First-principles data

- NbTiHf2Si8 (space group Pm, #6): DFT-PBEsol density of electronic states g(E) within roughly 0.4 eV on either side of the Fermi level 0.364 states/eV per atom
- AlCoIrTi (space group P4mm, #99), (110) facet, d_slab = 8.5 Å: DFT-PBEsol density of electronic states g(E) within roughly 0.2 eV on either side of the Fermi level 0.375 states/eV per atom
- CaSrNCl (space group R3m, #160), (11-20) facet, d_slab = 11.2 Å: DFT-HSE06 surface energy σ 0.84 J m⁻²
- ordered In2S1.5Se1.5 (space group C2, #5), (100) facet, d_slab = 19.6 Å: DFT-PBEsol surface energy σ 0.36 J m⁻²
- ordered In0.5Ga0.5As0.5Sb0.5 (space group P4mm, #99), (110) facet, d_slab = 10.8 Å: DFT-r2SCAN mean distance to the closest neighbouring atom 2.622 angstrom, height difference between the highest and lowest nuclei in the film 8.819 angstrom, shortest interatomic distance 2.540 angstrom
- La8P3Se5 (space group R-3m, #166), neutral phosphorus on the selenium site (site 3 of 3), 32-atom host supercell, chemical potentials taken from the elemental phases: SCAN+rVV10 (remark: doubtful: it includes the strain energy of another functional's geometry) ΔEf 0.91 eV
- ordered Rb0.5Li0.5Cl (space group Cmcm, #63), neutral lithium monovacancy, 48-atom host supercell: DFT-PBEsol cell spin magnetic moment 0.938 μ_B, highest spin magnetic moment among all atomic sites 0.113 μ_B
- Na5PuO6 (space group C2/m), S substituting for O (site 1 of 2), 1 in 18: DFT-r2SCAN cell spin magnetic moment 2.999 μ_B, highest spin magnetic moment among all atomic sites 1.530 μ_B
- Ga2BaSi2 (space group Cmcm, #63), (110) facet, d_slab = 11.9 Å: DFT-PBEsol surface energy σ 0.91 J m⁻²
- 2H-tin disulfide, rhenium incorporated on the tin sublattice, 1-in-9 replacement: rVV10 (remark: doubtful: the moment doesn't fit the electron count, so bands are partly filled on this k-mesh) cell spin magnetic moment 2.407 μ_B, highest spin magnetic moment among all atomic sites 1.245 μ_B
- ScRbGeCl6 (space group P312, #149), neutral chlorine monovacancy, 27-atom host supercell: DSH theoretical energy gap between occupied and unoccupied states 3.369 eV, cell spin magnetic moment 1 μ_B, highest spin magnetic moment among all atomic sites 0.327 μ_B
- AlInSc4N6 (space group Pmm2, #25), antimony incorporated on the nitrogen sublattice (site 1 of 6), 1-in-24 replacement: DFT-HSE06 substitution energy E_sub 7.37 eV
- Al2Cu4TiSc (space group P4/mmm, #123), neutral copper monovacancy, 32-atom host supercell, chemical potentials taken from the elemental phases: DFT-r2SCAN ΔEf 0.89 eV
- HgKC2N2I (space group Cmcm, #63), neutral iodine on the mercury site, 28-atom host supercell: DFT-r2SCAN (remark: doubtful) theoretical largest energy gap near the Fermi level 3.156 eV
- GaPt6Hf (space group P4/mmm, #123), neutral hafnium monovacancy, 32-atom host supercell: DFT-PBEsol density of electronic states g(E) within roughly 0.4 eV on either side of the Fermi level 0.596 states/eV per atom
- Al3Pd5 (space group P6_3/mcm, #193): DFT-r2SCAN lattice parameter a 7.214 angstrom, lattice constant c 5.226 angstrom